Formula  Case  Theory  Remark  Result
the gas-phase reaction RuBr3 + SiH4 → RuHBr2 + SiH3Br  -  transition-state theory on CCSD(T)//PBE0-D3(BJ)  not checked against measurements; the program warned about an electronic state; oxidative addition wasn't searched  log10 of the rate per molecule in s⁻¹ at a co-reactant partial pressure of 100 Pa and 200 °C 4.2; log10 of the rate per molecule in s⁻¹ at a co-reactant partial pressure of 100 Pa and 300 °C 4.0; log10 of the rate per molecule in s⁻¹ at a co-reactant partial pressure of 100 Pa and 400 °C 3.8
the gas-phase reaction GeEt4 + NH3 → GeEt3(NH2) + C2H6  -  transition-state theory on PBE0-D3(BJ)  not checked against measurements; the barrier from the reactants' complex may be much higher  log10 of the rate per molecule in s⁻¹ at a co-reactant partial pressure of 100 Pa and 200 °C -21.9; log10 of the rate per molecule in s⁻¹ at a co-reactant partial pressure of 100 Pa and 300 °C -17.5; log10 of the rate per molecule in s⁻¹ at a co-reactant partial pressure of 100 Pa and 400 °C -14.4
gas-phase reaction WBr4 + H2 → WHBr3 + HBr  -  transition-state theory on PBE0-D3(BJ)//ωB97M-V  not checked against measurements; the saddle lies below the separated products; oxidative addition wasn't searched  log10 of the rate per molecule in s⁻¹ at a co-reactant partial pressure of 100 Pa and 200 °C -6.3; log10 of the rate per molecule in s⁻¹ at a co-reactant partial pressure of 100 Pa and 300 °C -4.3; log10 of the rate per molecule in s⁻¹ at a co-reactant partial pressure of 100 Pa and 400 °C -2.9
the gas-phase reaction Fe(iPr-amd)3 + H2O → Fe(OH)(iPr-amd)2 + HiPr-amd  iPr-amd: N,N'-diisopropylacetamidinato  transition-state theory on r²SCAN-D4//PBE0-D3(BJ)  not checked against measurements; a ground state's spin is unsure; the barrier from the reactants' complex may be much higher  log10 of the rate per molecule in s⁻¹ at a co-reactant partial pressure of 100 Pa and 200 °C -0.2; log10 of the rate per molecule in s⁻¹ at a co-reactant partial pressure of 100 Pa and 300 °C 0.0; log10 of the rate per molecule in s⁻¹ at a co-reactant partial pressure of 100 Pa and 400 °C 0.2
the gas-phase reaction In(OEt)3 + H2S → In(OEt)2(SH) + EtOH  -  transition-state theory on r²SCAN-D4//PBE0-D3(BJ)  not checked against measurements; the reactants first form a complex; the barrier from the reactants' complex may be much higher; at the collision or kT/h limit  log10 of the rate per molecule in s⁻¹ at a co-reactant partial pressure of 100 Pa and 200 °C 6.8
gas-phase reaction SiHMe(OEt)2 + NH3 → SiHMe(NH2)(OEt) + EtOH  -  transition-state theory on ωB97M-V//PBE0-D3(BJ)  not checked against measurements; the barrier from the reactants' complex may be much higher  log10 of the rate per molecule in s⁻¹ at a co-reactant partial pressure of 100 Pa and 200 °C -11.1; log10 of the rate per molecule in s⁻¹ at a co-reactant partial pressure of 100 Pa and 300 °C -8.9; log10 of the rate per molecule in s⁻¹ at a co-reactant partial pressure of 100 Pa and 400 °C -7.3
gas-phase reaction SiH2Me2 + HF → SiH2MeF + CH4  -  transition-state theory on ωB97M-V//PBE0-D3(BJ)  not checked against measurements; the barrier from the reactants' complex may be much higher  log10 of the rate per molecule in s⁻¹ at a co-reactant partial pressure of 100 Pa and 200 °C -12.5; log10 of the rate per molecule in s⁻¹ at a co-reactant partial pressure of 100 Pa and 300 °C -9.8; log10 of the rate per molecule in s⁻¹ at a co-reactant partial pressure of 100 Pa and 400 °C -7.9
gas-phase reaction Ga(NMe2)3 + NH3 → Ga(NH2)(NMe2)2 + HNMe2  -  transition-state theory on ωB97M(2)//PBE0-D3(BJ)  not checked against measurements; the barrier from the reactants' complex may be much higher  log10 of the rate per molecule in s⁻¹ at a co-reactant partial pressure of 100 Pa and 200 °C 1.9; log10 of the rate per molecule in s⁻¹ at a co-reactant partial pressure of 100 Pa and 300 °C 2.1; log10 of the rate per molecule in s⁻¹ at a co-reactant partial pressure of 100 Pa and 400 °C 2.2
gas-phase reaction Rh(thd)3 + NH3 → Rh(NH2)(thd)2 + Hthd  thd: 2,2,6,6-tetramethyl-3,5-heptanedionato  transition-state theory on r²SCAN-D4//PBE0-D3(BJ)  not checked against measurements; the saddle lies below the separated products; a lower saddle may have been missed; the barrier from the reactants' complex may be much higher  log10 of the rate per molecule in s⁻¹ at a co-reactant partial pressure of 100 Pa and 200 °C -11.4; log10 of the rate per molecule in s⁻¹ at a co-reactant partial pressure of 100 Pa and 300 °C -9.0; log10 of the rate per molecule in s⁻¹ at a co-reactant partial pressure of 100 Pa and 400 °C -7.3
the gas-phase reaction ZrCp2Me2 + HF → ZrCp2MeF + CH4  -  transition-state theory on r²SCAN-D4//PBE0-D3(BJ)  not checked against measurements; the reactants first form a complex; the barrier from the reactants' complex may be much higher  log10 of the rate per molecule in s⁻¹ at a co-reactant partial pressure of 100 Pa and 200 °C 4.2; log10 of the rate per molecule in s⁻¹ at a co-reactant partial pressure of 100 Pa and 300 °C 3.9; log10 of the rate per molecule in s⁻¹ at a co-reactant partial pressure of 100 Pa and 400 °C 3.7
gas-phase reaction MoCl4(PMe3)2 + H2 → MoHCl3(PMe3)2 + HCl  -  transition-state theory on r²SCAN-D4//PBE0-D3(BJ)  not checked against measurements; oxidative addition wasn't searched  log10 of the rate per molecule in s⁻¹ at a co-reactant partial pressure of 100 Pa and 200 °C -8.9; log10 of the rate per molecule in s⁻¹ at a co-reactant partial pressure of 100 Pa and 300 °C -6.7; log10 of the rate per molecule in s⁻¹ at a co-reactant partial pressure of 100 Pa and 400 °C -5.1
gas-phase reaction FeCp2 + H2O → FeCp(OH) + CpH  -  transition-state theory on PBE0-D3(BJ)  not checked against measurements; the products need a change of spin; the barrier from the reactants' complex may be much higher  log10 of the rate per molecule in s⁻¹ at a co-reactant partial pressure of 100 Pa and 200 °C -15.7; log10 of the rate per molecule in s⁻¹ at a co-reactant partial pressure of 100 Pa and 300 °C -12.2; log10 of the rate per molecule in s⁻¹ at a co-reactant partial pressure of 100 Pa and 400 °C -9.7
gas-phase reaction As(NMe2)3 + HF → AsF(NMe2)2 + HNMe2  -  transition-state theory on ωB97M-V//PBE0-D3(BJ)  not checked against measurements; the reactants first form a complex; the barrier from the reactants' complex may be much higher  log10 of the rate per molecule in s⁻¹ at a co-reactant partial pressure of 100 Pa and 200 °C 2.4; log10 of the rate per molecule in s⁻¹ at a co-reactant partial pressure of 100 Pa and 300 °C 2.4; log10 of the rate per molecule in s⁻¹ at a co-reactant partial pressure of 100 Pa and 400 °C 2.5
gas-phase reaction SiH3(NMe2) + H2O → SiH2(NMe2)(OH) + H2  -  transition-state theory on ωB97M(2)//PBE0-D3(BJ)  not checked against measurements; the barrier from the reactants' complex may be much higher  log10 of the rate per molecule in s⁻¹ at a co-reactant partial pressure of 100 Pa and 200 °C -12.8; log10 of the rate per molecule in s⁻¹ at a co-reactant partial pressure of 100 Pa and 300 °C -10.2; log10 of the rate per molecule in s⁻¹ at a co-reactant partial pressure of 100 Pa and 400 °C -8.4
gas-phase reaction Ga(NEt2)3 + HF → GaF(NEt2)2 + HNEt2  -  transition-state theory on PBE0-D3(BJ)  not checked against measurements; the reactants first form a complex; the barrier from the reactants' complex may be much higher  log10 of the rate per molecule in s⁻¹ at a co-reactant partial pressure of 100 Pa and 400 °C 6.2
gas-phase reaction CoCp2 + H2 → CoCpH + CpH  -  transition-state theory on CCSD(T)//PBE0-D3(BJ)  not checked against measurements; the saddle lies below the separated products; a ground state's spin is unsure; a large T1 diagnostic; the products need a change of spin; oxidative addition wasn't searched  log10 of the rate per molecule in s⁻¹ at a co-reactant partial pressure of 100 Pa and 200 °C -13.2; log10 of the rate per molecule in s⁻¹ at a co-reactant partial pressure of 100 Pa and 300 °C -10.1; log10 of the rate per molecule in s⁻¹ at a co-reactant partial pressure of 100 Pa and 400 °C -8.0
gas-phase reaction Te(SiMe3)2 + H2O → Te(SiMe3)(OH) + SiHMe3  -  transition-state theory on ωB97M-V//PBE0-D3(BJ)  not checked against measurements; the barrier from the reactants' complex may be much higher  log10 of the rate per molecule in s⁻¹ at a co-reactant partial pressure of 100 Pa and 200 °C -31.4; log10 of the rate per molecule in s⁻¹ at a co-reactant partial pressure of 100 Pa and 300 °C -25.4; log10 of the rate per molecule in s⁻¹ at a co-reactant partial pressure of 100 Pa and 400 °C -21.2
the gas-phase reaction WOCl4 + SiH4 → W(O)HCl3 + SiH3Cl  -  transition-state theory on CCSD(T)//PBE0-D3(BJ)  not checked against measurements  log10 of the rate per molecule in s⁻¹ at a co-reactant partial pressure of 100 Pa and 200 °C -6.0; log10 of the rate per molecule in s⁻¹ at a co-reactant partial pressure of 100 Pa and 300 °C -4.4; log10 of the rate per molecule in s⁻¹ at a co-reactant partial pressure of 100 Pa and 400 °C -3.3
gas-phase reaction InBr3 + HF → InFBr2 + HBr  -  transition-state theory on ωB97M(2)//ωB97M-V  not checked against measurements; the saddle lies below the separated products; a lower saddle may have been missed; the barrier from the reactants' complex may be much higher  log10 of the rate per molecule in s⁻¹ at a co-reactant partial pressure of 100 Pa and 200 °C -0.5; log10 of the rate per molecule in s⁻¹ at a co-reactant partial pressure of 100 Pa and 300 °C 0.5; log10 of the rate per molecule in s⁻¹ at a co-reactant partial pressure of 100 Pa and 400 °C 0.9
the gas-phase reaction La(OiPr)3 + H2O → La(OH)(OiPr)2 + iPrOH  -  transition-state theory on CCSD(T)//PBE0-D3(BJ)  not checked against measurements; the saddle lies below the separated products; the reactants first form a complex; the barrier from the reactants' complex may be much higher; at the collision or kT/h limit  log10 of the rate per molecule in s⁻¹ at a co-reactant partial pressure of 100 Pa and 400 °C 6.9
gas-phase reaction BiF3 + H2O → BiF2(OH) + HF  -  transition-state theory on r²SCAN-D4//PBE0-D3(BJ)  not checked against measurements; the saddle lies below the separated products; the barrier from the reactants' complex may be much higher  log10 of the rate per molecule in s⁻¹ at a co-reactant partial pressure of 100 Pa and 200 °C 3.0; log10 of the rate per molecule in s⁻¹ at a co-reactant partial pressure of 100 Pa and 300 °C 2.9; log10 of the rate per molecule in s⁻¹ at a co-reactant partial pressure of 100 Pa and 400 °C 2.9
gas-phase reaction Al(iPr)3 + HF → Al(iPr)2F + C3H8  -  transition-state theory on r²SCAN-D4//PBE0-D3(BJ)  not checked against measurements; the reactants first form a complex; the barrier from the reactants' complex may be much higher  log10 of the rate per molecule in s⁻¹ at a co-reactant partial pressure of 100 Pa and 200 °C 6.3; log10 of the rate per molecule in s⁻¹ at a co-reactant partial pressure of 100 Pa and 300 °C 5.6; log10 of the rate per molecule in s⁻¹ at a co-reactant partial pressure of 100 Pa and 400 °C 5.1
gas-phase reaction WO2F2 + SiH4 → WO2HF + SiH3F  -  transition-state theory on PBE0-D3(BJ)  not checked against measurements  log10 of the rate per molecule in s⁻¹ at a co-reactant partial pressure of 100 Pa and 200 °C -4.2; log10 of the rate per molecule in s⁻¹ at a co-reactant partial pressure of 100 Pa and 300 °C -3.0; log10 of the rate per molecule in s⁻¹ at a co-reactant partial pressure of 100 Pa and 400 °C -2.1
the gas-phase reaction SiI4 + HF → SiFI3 + HI  -  transition-state theory on ωB97M-V//PBE0-D3(BJ)  not checked against measurements; the barrier from the reactants' complex may be much higher  log10 of the rate per molecule in s⁻¹ at a co-reactant partial pressure of 100 Pa and 200 °C -9.6; log10 of the rate per molecule in s⁻¹ at a co-reactant partial pressure of 100 Pa and 300 °C -7.2; log10 of the rate per molecule in s⁻¹ at a co-reactant partial pressure of 100 Pa and 400 °C -5.5